Simulation summary

Formula, Symmetry, System, Method, Remark, Result, measured
RuTiSr₃O₇, I4mm, -4.5% isotropic strain within the (110) plane, r²SCAN+rVV10, -, density of states within about 0.4 eV of the Fermi energy 0.143 states/eV per atom; spin polarization P close to the Fermi level -66.18 %, -
Al₃LaC₃, P6₃/mmc, under 9 GPa, r2SCAN, -, density of states within about 0.4 eV of the Fermi energy 0.144 states/eV per atom, -
Mo₂TiN₃, P3̄m1, -, r2SCAN, -, density of states within about 0.4 eV of the Fermi energy 0.381 states/eV per atom, -
MoW₂S₉, Cmmm, under 0.5 GPa, LDA, -, density of states within about 0.4 eV of the Fermi energy 0.625 states/eV per atom, -
W₃NbSe₈, Pmm2, -1% [100] uniaxial strain, r²SCAN+D3(BJ), -, density of states within about 0.4 eV of the Fermi energy 0.242 states/eV per atom; elastic strain energy 1.237 meV/atom; σ_uniaxial (tensile > 0) -1.890 GPa, -
SnTaSi₈C₁₀, R3m, -, GFN1-xTB (tight binding), -, density of states within about 0.4 eV of the Fermi energy 0.157 states/eV per atom, -
SbBN₂, Amm2, at the lattice parameters of AlBN₂, LDA, -, density of states within about 0.4 eV of the Fermi energy 0.310 states/eV per atom, -
omega-WB₂, -, -1.6% isotropic strain within the (101̄0) plane, LDA, -, density of states within about 0.4 eV of the Fermi energy 0.247 states/eV per atom; elastic strain energy 11.82 meV/atom; mean biaxial stress (tension positive) -13.69 GPa, -
Mo₃NbS₈, Imm2, -1% isotropic strain within the (001) plane, PBE+D3(BJ), doubtful, density of states within about 0.4 eV of the Fermi energy 0.240 states/eV per atom, -
Pt₇ZrSi₅Ge₃, Pm, -, MS2, -, density of states within about 0.4 eV of the Fermi energy 0.309 states/eV per atom, -
PtCoSi₄, I4₁/amd, at the lattice parameters of CoNiSi₄, PW91, -, density of states within about 0.4 eV of the Fermi energy 0.188 states/eV per atom, -
ZrV, Pm3̄m, "+2.4% [001] uniaxial strain, lateral dimensions fixed", PBEsol, -, density of states within about 0.4 eV of the Fermi energy 1.179 states/eV per atom; largest single-site spin moment (m_max) 1.690 μB; elastic strain energy 4.623 meV/atom; σ_uniaxial (tensile > 0) 3.400 GPa, -
Pt₃Zn, P4/mmm, at the lattice parameters of FePt₃, PBEsol, -, density of states within about 0.4 eV of the Fermi energy 0.752 states/eV per atom, -
Rh₄CuCoO₈, F4̄3m, -, PBEsol, doubtful, density of states within about 0.4 eV of the Fermi energy 0.451 states/eV per atom; spin polarization P close to the Fermi level -36.15 %, -
Pt3NiSi4, Cmc21, "-3% biaxial strain in the (001) plane, other dimensions held", PBEsol, -, density of states within about 0.4 eV of the Fermi energy 0.244 states/eV per atom; mean biaxial stress (tension positive) -15.93 GPa, -
Nb3ReS8, P-6m2, at 1.5 GPa, RPBE, -, density of states within about 0.4 eV of the Fermi energy 0.662 states/eV per atom, -
FeGeSi, Fmmm, -, TPSS, -, density of states within about 0.4 eV of the Fermi energy 0.384 states/eV per atom; largest single-site spin moment (m_max) 1.184 μB, -
MoNb₃Ta₂C₆, P3m1, "biaxially strained by -3% in the (112̄0) plane, cell otherwise fixed", PW91, -, density of states within about 0.4 eV of the Fermi energy 0.348 states/eV per atom, -
TaV₂HfN₄, P3m1, at the lattice parameters of HfTi₂TaN₄, SCAN, -, density of states within about 0.4 eV of the Fermi energy 0.469 states/eV per atom, -
ZrW₃S₄Se₄, P6̄m2, +1.2% isotropic strain within the (0001) plane, optB88-vdW, -, density of states within about 0.4 eV of the Fermi energy 0.188 states/eV per atom; elastic strain energy 3.342 meV/atom; mean biaxial stress (tension positive) 2.272 GPa, -
Co2SiO4, Fd-3m, -, LDA, -, density of states within about 0.4 eV of the Fermi energy 0.552 states/eV per atom; spin polarization P close to the Fermi level -99.50 %; largest single-site spin moment (m_max) 2.589 μB, "Co2SiO4 (Pnma): ordered moment 3.35 μB (single crystal, for Co, Co2 site (4c), neutron diffraction)"
Ru₂SnPb₃O₉, P4/mmm, +1% isotropic strain within the (100) plane, PBEsol, -, density of states within about 0.4 eV of the Fermi energy 0.382 states/eV per atom; spin polarization P close to the Fermi level -16.47 %; largest single-site spin moment (m_max) 0.961 μB; elastic strain energy 2.665 meV/atom; mean biaxial stress (tension positive) 3.260 GPa, -
polarite (PdBi), -, +1% [100] uniaxial strain, WC, -, density of states within about 0.4 eV of the Fermi energy 0.473 states/eV per atom, -
Sn₃Zr₅O, P6₃/mcm, shear strain of +6.75% between the [0001] and [11̄00] directions, LDA, -, density of states within about 0.4 eV of the Fermi energy 0.504 states/eV per atom; elastic strain energy 20.23 meV/atom; shear stress component 5.168 GPa, -